formula; symmetry; case; functional; remark; result
monoclinic Zr2SSe2Te; Cm, No. 8; -; LDA; doubtful: it includes the strain energy of another functional's geometry; formation energy -1.31 eV/atom
trigonal HfTiTaN3 (hafnium titanium tantalum nitride); P3m1, No. 156; -; PBE; doubtful: it includes the strain energy of another functional's geometry; formation energy -1.42 eV/atom
MoCrS4; P-6m2; -; r²SCAN+rVV10; without LO-TO splitting; highest zone-center phonon frequency 503 cm-1
BaPtGe; P-6m2; -; WC; -; calculated band gap 0.00 eV
GeSc2SeTe3; -; two-dimensional structure; SCAN; doubtful; electron affinity 5.91 eV
triclinic In2AlGaSe6 (indium aluminum gallium selenide); P1, No. 1; lattice fixed to that of In2AlGaS6; mBJ; -; hole mass (harmonic mean over directions) 0.488 m_e
hexagonal SiCoGe; P-62m, No. 189; -; PET-OMat-S (machine-learned potential); -; formation energy 0.25 eV/atom
monoclinic Ga3AlO6 (gallium aluminum oxide); Cm, No. 8; +0.75% [001] uniaxial strain; MACE-MPA-0 (machine-learned potential); -; volume 10.7 Å³/atom